O₂/Ir(111) (methylcyclopentadienyl precoverage 1.9 nm⁻²), 1.61 nm² cell
functional: r2SCAN+rVV10//rev-vdW-DF2
remark: the same calculation in rev-vdW-DF2 missed its lab check on clean surfaces
adsorption energy ΔE_ads (exothermic negative): -1.71 eV

hexafluoroacetylacetone (enol) adsorbed on amorphous SiO2 with 2.1 OSiMe3 and 2.1 OH per nm², coverage 0.69 per nm², intact
functional: rev-vdW-DF2//r2SCAN+rVV10
remark: not checked against measurements; one small patch, and a learned potential made the glass; the surface is metastable, as it has a lower form
adsorbate binding energy Eb (more negative = stronger binding): -0.52 eV

HF on amorphous HfO₂ with 6.7 OH/nm², coverage 0.84 per nm², intact
functional: r2SCAN+rVV10
remark: not checked against measurements; partly dissociated, with a bond stretched by over 18%; one small patch, and a learned potential made the glass; at best metastable, as a reacted form is lower in r2SCAN+rVV10
adsorbate binding energy Eb (more negative = stronger binding): -0.97 eV

N₂H₄ on OH/H-terminated Si(100)-(2×1), one of each per dimer, with the OH groups all on one side of the dimer row, coverage 0.85 per nm², intact
functional: rev-vdW-DF2//r2SCAN+rVV10
remark: not checked against measurements
adsorbate binding energy Eb (more negative = stronger binding): -0.82 eV

atomic F adsorbed on Mo(110)
functional: RPBE//rev-vdW-DF2
remark: the same calculation in rev-vdW-DF2 missed its lab check
adsorption energy ΔE_ads (exothermic negative): -4.61 eV
formation energy referenced to gas-phase HF and H₂: -0.93 eV

GaMe3 adsorbed on bare α-Al2O3(0001), coverage 0.73 per nm², intact
functional: RPA@PBEsol//r2SCAN+rVV10
remark: not checked against measurements; at best metastable, as a reacted form is lower in r2SCAN+rVV10
adsorbate binding energy Eb (more negative = stronger binding): -1.38 eV

NbCl₅ adsorbed at the bare (100) facet of TiN, coverage 0.86 per nm², intact
functional: r2SCAN+rVV10
remark: this method missed its lab check
adsorbate binding energy Eb (more negative = stronger binding): -5.25 eV

adsorbed CH₂ on the distorted bare c-TaN(100) surface, coverage 0.65 per nm², intact
functional: rev-vdW-DF2
remark: the same calculation in r2SCAN+rVV10 missed its lab check; the thin slab distorts; the surface is metastable, as it has a lower form
adsorbate binding energy Eb (more negative = stronger binding): -4.21 eV